Compound; Symmetry; Theory; Remark; Result
MnRhPtAl; F-43m; PET-OMat-S (machine-learned potential); doubtful: the cell is unstable against strain in DFT; "Hill-averaged shear modulus G_H 32.63 GPa; VRH Young's modulus 92.25 GPa; elastic constant C11 179.4 GPa; elastic constant C12 177.2 GPa; elastic constant C44 103.6 GPa; ν_VRH 0.414"
Fe2Co5Ni4Pd; #12; EAM (force field); -; "Hill-averaged shear modulus G_H 58.09 GPa; VRH Young's modulus 155.7 GPa; highest Γ-point phonon frequency of the simulation cell 301.8 1/cm; formation energy referenced to the C2/m phases of Fe2Co5Ni5 and Fe2Co5Pd5 7.839 meV/atom; ν_VRH 0.340; longitudinal wave velocity of the polycrystalline aggregate 5.164 km/s"
ZrAuGe2; #129; PET-OMAD-S (machine-learned potential); -; "Hill-averaged shear modulus G_H 53.80 GPa; VRH Young's modulus 140.9 GPa; elastic constant C11 180.8 GPa; elastic constant C12 119.2 GPa; elastic constant C13 88.79 GPa; elastic constant C33 161.9 GPa"
Lu3ScH4O4Se4; #8; MACE-MPA-0+D3(BJ) (machine-learned potential); -; "Hill-averaged shear modulus G_H 29.23 GPa; VRH Young's modulus 76.59 GPa; highest Γ-point phonon frequency of the simulation cell 3280 1/cm; formation energy referenced to the P21/m phases of LuHOSe and ScHOSe 1.764 meV/atom; ν_VRH 0.310; longitudinal wave velocity of the polycrystalline aggregate 4.009 km/s"
In2Ga6As3PSb4; #42; PET-OMat-S (machine-learned potential); -; "Hill-averaged shear modulus G_H 29.03 GPa; VRH Young's modulus 72.70 GPa; highest Γ-point phonon frequency of the simulation cell 294.8 1/cm; formation energy referenced to the P-4m2 phases of InGa3P2Sb2 and InGa3As2Sb2 0.447 meV/atom; ν_VRH 0.252; H_V (empirical estimate) 4.383 GPa"
Cu3AgZn2Sn2S8; #1; PET-OMat-S (machine-learned potential); -; "Hill-averaged shear modulus G_H 22.65 GPa; VRH Young's modulus 60.47 GPa; highest Γ-point phonon frequency of the simulation cell 329.9 1/cm; formation energy referenced to the Pmc21 phases of Cu2ZnSnS4 and Ag2ZnSnS4 4.962 meV/atom; ν_VRH 0.335; longitudinal wave velocity of the polycrystalline aggregate 4.491 km/s"
NbWCo10Pt2Al2; #44; PET-OMat-S (machine-learned potential); -; "Hill-averaged shear modulus G_H 75.68 GPa; VRH Young's modulus 200.8 GPa; highest Γ-point phonon frequency of the simulation cell 321.0 1/cm; formation energy referenced to the Amm2 phases of NbCo5PtAl and WCo5PtAl 0.161 meV/atom; ν_VRH 0.326; longitudinal wave velocity of the polycrystalline aggregate 5.159 km/s"
MgCr5Te6Se2; #160; SevenNet-0 (machine-learned potential); -; "Hill-averaged shear modulus G_H 14.24 GPa; VRH Young's modulus 39.22 GPa; highest Γ-point phonon frequency of the simulation cell 289.2 1/cm; formation energy referenced to the F-43m phases of MgCr5Te8 and MgCr5Se8 10.99 meV/atom; ν_VRH 0.378; longitudinal wave velocity of the polycrystalline aggregate 3.624 km/s"
LaH2I; #166; SevenNet-0+D3(BJ) (machine-learned potential); -; "Hill-averaged shear modulus G_H 11.23 GPa; VRH Young's modulus 29.09 GPa; elastic constant C11 78.86 GPa; elastic constant C12 35.10 GPa; elastic constant C13 4.83 GPa; elastic constant C33 21.37 GPa"
Rb3K2LiBi2; R-3m; PBEsol; -; "Hill-averaged shear modulus G_H 5.48 GPa; VRH Young's modulus 14.23 GPa; elastic constant C11 25.13 GPa; elastic constant C12 8.99 GPa; elastic constant C13 2.41 GPa; elastic constant C33 27.62 GPa"
Mg4YCu2; #166; SevenNet-0 (machine-learned potential); doubtful: it relaxed to a cell whose proportions differ from the given one's by over 8%; "Hill-averaged shear modulus G_H 16.62 GPa; VRH Young's modulus 45.38 GPa; elastic constant C11 84.10 GPa; elastic constant C12 47.07 GPa; elastic constant C13 41.04 GPa; elastic constant C33 80.10 GPa"
SrCaRhAgN; #47; MACE-MPA-0 (machine-learned potential); -; "Hill-averaged shear modulus G_H 29.54 GPa; VRH Young's modulus 74.92 GPa; formation energy referenced to the P4/mmm phases of Ca2RhAgN and Sr2RhAgN 18.77 meV/atom; ν_VRH 0.268; longitudinal wave velocity of the polycrystalline aggregate 4.105 km/s; transverse acoustic velocity v_T in polycrystalline form 2.311 km/s"
Hf2CoNi6; #12; PET-OMat-S (machine-learned potential); -; "Hill-averaged shear modulus G_H 81.15 GPa; VRH Young's modulus 212.9 GPa; ν_VRH 0.312; longitudinal wave velocity of the polycrystalline aggregate 5.145 km/s; transverse acoustic velocity v_T in polycrystalline form 2.690 km/s; elastic Debye temperature θ_D 384.6 K"
Nb2Te3; #11; PET-OMAD-S (machine-learned potential); -; "Hill-averaged shear modulus G_H 35.92 GPa; VRH Young's modulus 91.58 GPa; ν_VRH 0.275; longitudinal wave velocity of the polycrystalline aggregate 3.818 km/s; transverse acoustic velocity v_T in polycrystalline form 2.127 km/s; elastic Debye temperature θ_D 245.2 K"
Sc2Pd4ZnIn; #166; PET-OMAD-S (machine-learned potential); -; "Hill-averaged shear modulus G_H 27.41 GPa; VRH Young's modulus 76.74 GPa; elastic constant C11 194.3 GPa; elastic constant C12 104.4 GPa; elastic constant C13 85.21 GPa; elastic constant C33 211.0 GPa"
Pt4Ni4Ga; #139; PET-OMat-S (machine-learned potential); -; "Hill-averaged shear modulus G_H 75.92 GPa; VRH Young's modulus 203.0 GPa; elastic constant C11 324.3 GPa; elastic constant C12 132.6 GPa; elastic constant C13 170.1 GPa; elastic constant C33 275.1 GPa"